crystal	symmetry	theory	remark	energy of mixing from LiLuS2 and LiYS2 in the I41/amd structure [meV/atom]
Li2YLuS4	I-4m2	LDA (VWN)	doubtful: it includes the strain energy of another functional's geometry	2.704